With G0W0's levels and their symmetry (from r2SCAN, with HSE06's spin-orbit coupling), we obtain for cadmium gallium bismuth selenide (CdGaBiSe) (space group P63mc) (start: r²SCAN) a G0W0 class margin of 0.75 eV and a signed inversion gap at the G0W0 level (negative when bands are inverted) of -0.75 eV.
Calculations on the Na-Sn compound NaSn (space group R-3m) (start: HSE06) with G₀W₀@HSE06 with spin-orbit coupling yield a G0W0 class margin of 1.13 eV, a signed inversion gap at the G0W0 level (negative when bands are inverted) of -1.24 eV and a lasting inversion energy E_inv at the G_0W_0 level of -1.13 eV.
Calculations on Sb2Te2S (space group R-3m) (start: r²SCAN) with G0W0's levels and their symmetry (from r2SCAN, with HSE06's spin-orbit coupling) yield a G0W0 class margin of 0.01 eV and a signed inversion gap at the G0W0 level (negative when bands are inverted) of -0.01 eV.
With G₀W₀@HSE06 with spin-orbit coupling, we obtain for LiGa3GeBiSb (space group R3m) (start: HSE06) a G0W0 class margin of 0.10 eV.
Calculations on strontium tin bismuth arsenide (SrSn2Bi2As4) (space group P-3m1) (start: HSE06) with G₀W₀@HSE06 with spin-orbit coupling yield a G0W0 class margin of 0.47 eV.
With G₀W₀@HSE06 with spin-orbit coupling, we obtain for Ga2SnTe (space group R3m) (start: HSE06) a G0W0 class margin of 0.13 eV.
With G₀W₀@HSE06 with spin-orbit coupling, we obtain for InSnAs (space group P-3m1) (start: HSE06) a G0W0 class margin of 0.37 eV, a signed inversion gap at the G0W0 level (negative when bands are inverted) of -0.70 eV and a lasting inversion energy E_inv at the G_0W_0 level of -0.37 eV.
With G₀W₀@HSE06 with spin-orbit coupling, we obtain for hafnium molybdenum carbide (HfMoC2) (space group R3m) (start: HSE06) a G0W0 class margin of 0.32 eV.
Calculations on indium tin antimonide (InSn3Sb) (space group C2/m) (start: HSE06) with G₀W₀@HSE06 with spin-orbit coupling yield a G0W0 class margin of 0.45 eV, a signed inversion gap at the G0W0 level (negative when bands are inverted) of -0.45 eV and a lasting inversion energy E_inv at the G_0W_0 level of -0.45 eV.
With G₀W₀@HSE06 with spin-orbit coupling, we obtain for strontium calcium lead oxide (Sr2CaPbO) (space group P4/mmm) (start: HSE06) a G0W0 class margin of 0.47 eV, a signed inversion gap at the G0W0 level (negative when bands are inverted) of -0.58 eV and a lasting inversion energy E_inv at the G_0W_0 level of -0.47 eV.
Calculations on Na2InBi (space group Fm-3m) (start: HSE06) with G₀W₀@HSE06 with spin-orbit coupling yield a G0W0 class margin of 0.34 eV and a signed inversion gap at the G0W0 level (negative when bands are inverted) of -0.34 eV.
With G₀W₀@HSE06 with spin-orbit coupling, we obtain for Ca2PbSnTeSe3 (space group Pmmm) (start: HSE06) a G0W0 class margin of 0.48 eV, a signed inversion gap at the G0W0 level (negative when bands are inverted) of -0.48 eV and a lasting inversion energy E_inv at the G_0W_0 level of -0.48 eV.
Calculations on the Sr-Ir-In compound SrIrIn (space group P4/nmm) (start: HSE06) with G₀W₀@HSE06 with spin-orbit coupling yield a G0W0 class margin of 0.42 eV, a signed inversion gap at the G0W0 level (negative when bands are inverted) of 0.42 eV and a lasting inversion energy E_inv at the G_0W_0 level of 0.42 eV.
With G₀W₀@HSE06 with spin-orbit coupling, we obtain for Sb4Si2Te3 (space group P-3m1) (start: HSE06) a G0W0 class margin of 0.20 eV and a signed inversion gap at the G0W0 level (negative when bands are inverted) of 0.20 eV.
With G₀W₀@HSE06 with spin-orbit coupling, we obtain for Bi2PoTe2 (space group C2/m) (start: HSE06) a G0W0 class margin of 0.53 eV, a signed inversion gap at the G0W0 level (negative when bands are inverted) of -0.94 eV and a lasting inversion energy E_inv at the G_0W_0 level of -0.53 eV.
Calculations on the Li-Hg-Bi compound LiHgBi (space group Pnma) (start: HSE06) with G₀W₀@HSE06 with spin-orbit coupling yield a G0W0 class margin of 0.52 eV, a signed inversion gap at the G0W0 level (negative when bands are inverted) of -0.52 eV and a lasting inversion energy E_inv at the G_0W_0 level of -0.52 eV.